Simulation summary

HSE06//r2SCAN+rVV10 gives the removal of one surface atom as TiF4(g) on rearranged, fluorinated (110) surface of rutile TiO2 with terminal and bridging fluorine, after adsorbing 3.5 molecules of HF per square nanometer (cell area 1.15 nm²) (remark: not checked against measurements; a rebuilt layer, which a real surface needn't reach; an upper bound; sensitive to the slab's thickness) a lowest-energy removal cost among the sites examined, any ligands taken off the surface of 0.83 eV.

DLPNO-CCSD(T)/CBS//B3LYP-D4 plus ωB97M-V/SMD solvation gives the aqueous cleavage of the Si-O bond of Si(OH)3-OSiH3 (a cluster model of SiO2) by HF (3 further explicit waters, etchant at 1 mol/L, associative path) (remark: this method missed its lab check; the change with temperature is unreliable) a log10 of the per-bond transition state theory rate in s⁻¹ at 80 °C in 1 M etchant of 1.3.

rev-vdW-DF2 gives CNH/C54-TiSi2(131) (Si/Ti-terminated, axis convention a < b < c) a Bader net charge Q_ads of -2.13 e, a ΔΦ upon adsorption (1 adsorbate per 1.11 nm²) of -0.13 eV and a maximum harmonic vibrational wavenumber of the adsorbate of 3325 cm⁻¹.

r2SCAN with HSE06 band edges predicts that a W_i center in zincblende GaAs (remark: a lower state may be missing; such peaks were too low in GaN) has a free-to-bound emission peak (radiative hole capture, initial q = 0) of 0.64 eV.